Task: estimate the MS-PBEl result for SrNiSi2 in C2/m, #12.
Answer: computed Eg 0.00 eV

Q: What does DFT (PBEsol) give for Al2Se5 in I4/m, #87?
A: The Voigt–Reuss–Hill shear modulus is 23.95 GPa, the VRH-averaged elastic modulus E is 55.49 GPa, the elastic constant C11 is 59.16 GPa, the elastic constant C12 is -6.07 GPa and the elastic constant C13 is 14.12 GPa.

Q: What does vdW-DF3-opt1 give for BaSrGe4P4 in P2/m?
A: The atomic volume is 22.6 A^3/atom.

Q: What does HSE06 hybrid DFT give for MgAg2SiS4 in I-42m, #121 (at 4 GPa)?
A: The computed minimum direct band gap is 2.936 eV.

Q: What does r2SCAN meta-GGA give for PtCu in P4/nmm?
A: The atomic volume is 13.4 A^3/atom.

Q: What does TM give for CV2 in P-3m1 (remark: doubtful: the cell isn't fully relaxed)?
A: The computed Eg is 0.00 eV.
In experiments on VC0.5 (alloy, orthorhombic, Pbcn), the band gap is 0 eV (a metal, no gap).

Q: What does HSE06 hybrid DFT give for Mg2SeTe in R-3m (+0.5% uniaxial strain along [1-100])?
A: The computed minimum direct band gap is 2.067 eV, the strain-induced change in total energy is 0.161 meV/atom and the longitudinal stress in uniaxial tension (+) or compression (−) is 0.464 GPa.

Q: What does DFT (PBEsol) give for SrCa2MgO4 in Cmmm?
A: The computed Eg is 3.45 eV.

Q: What does HSEsol give for PdNiSn4 in P4/mmm, #123 (at 2 GPa)?
A: The computed Eg is 0.00 eV.

Task: estimate the MACE-MPA-0 (machine-learned potential) result for BaPdAgIn in R3m, #160.
Answer: Voigt–Reuss–Hill shear modulus 16.74 GPa, VRH-averaged elastic modulus E 43.34 GPa, elastic constant C11 78.95 GPa, elastic constant C12 38.16 GPa, elastic constant C13 14.35 GPa and elastic constant C33 46.23 GPa

Task: estimate the vdW-DF-cx result for AlPbO3 in P-31m, #162 (using the AlGeO3 cell parameters).
Answer: computed minimum direct band gap 1.293 eV

Task: estimate the HSE06 hybrid DFT result for BeCu4S4Te in R3m.
Answer: atomic volume 18.0 A^3/atom